When isokite (CaMg(PO$_{4}$)F) is calculated with r²SCAN, the electronic dielectric constant is 2.62, the lowest optical phonon frequency at Γ is 37 cm^-1, the maximum phonon frequency ω$_{max}$ at Γ (with NAC) is 1117 cm^-1, the lowest polar phonon frequency is 70 cm^-1 and the static birefringence is 2.27. When TlBi$_{3}$O$_{4}$Br$_{2}$ (Amm2) is calculated with r²SCAN, the electronic dielectric constant is 5.55, the lowest optical phonon frequency at Γ is 55 cm^-1, the maximum phonon frequency ω$_{max}$ at Γ (with NAC) is 564 cm^-1 and the average frequency ω$_{avg}$ of the polar lattice vibrations is 74 cm^-1. We ran r²SCAN on KGeBr$_{3}$ (R3c) and found that its electronic dielectric constant is 4.21. We ran r²SCAN on Zr(SCN)$_{2}$S (C2/m) and found that its electronic dielectric constant is 5.59. We ran r²SCAN on RbHfF$_{5}$ (P2$_{1}$2$_{1}$2$_{1}$) and found that its electronic dielectric constant is 2.09, its lowest optical phonon frequency at Γ is 22 cm^-1 and its maximum phonon frequency ω$_{max}$ at Γ (with NAC) is 625 cm^-1. When CsAlSiS4 (C2) is calculated with r²SCAN, the electronic dielectric constant is 2.97. We ran r²SCAN on RbAlSi$_{2}$Te$_{6}$ (P1) and found that its electronic dielectric constant is 6.98. When Na$_{3}$Pb$_{2}$Cl$_{7}$ (Cm) is calculated with GGA-PBEsol, the electronic dielectric constant is 3.63, the lowest optical phonon frequency at Γ is 28 cm^-1, the maximum phonon frequency ω$_{max}$ at Γ (with NAC) is 243 cm^-1 and the average frequency ω$_{avg}$ of the polar lattice vibrations is 71 cm^-1. We ran r²SCAN on Sn$_{3}$Se$_{2}$Br$_{2}$ (R-3m) and found that its electronic dielectric constant is 12.03. We ran r²SCAN on BeGe$_{2}$F$_{6}$ (C2) and found that its electronic dielectric constant is 2.52. We ran r²SCAN on KWO$_{2}$N (Pmc2$_{1}$) and found that its electronic dielectric constant is 5.36. When BiInMoO6 (Pca21) is calculated with r²SCAN, the electronic dielectric constant is 5.38, the lowest optical phonon frequency at Γ is 43 cm^-1, the maximum phonon frequency ω$_{max}$ at Γ (with NAC) is 915 cm^-1 and the average frequency ω$_{avg}$ of the polar lattice vibrations is 97 cm^-1. When BaCa2GeF2 (P-3m1) is calculated with r²SCAN, the electronic dielectric constant is 6.46, the lowest optical phonon frequency at Γ is 71 cm^-1, the maximum phonon frequency ω$_{max}$ at Γ (with NAC) is 370 cm^-1, the lowest polar phonon frequency is 71 cm^-1 and the static birefringence is 0.13. When Tl$_{2}$SeO$_{3}$ (P-3) is calculated with r²SCAN, the electronic dielectric constant is 4.59. When ZnSO$_{4}$ (Cmcm) is calculated with r²SCAN, the electronic dielectric constant is 2.93. When AgInS2 (R-3m) is calculated with r²SCAN, the electronic dielectric constant is 9.45, the lowest optical phonon frequency is 62 cm^-1, the maximum phonon frequency ω$_{max}$ at Γ (with NAC) is 280 cm^-1 and the partial-Hessian vibrational wavenumber of Ag (other atoms frozen) is 67 cm^-1.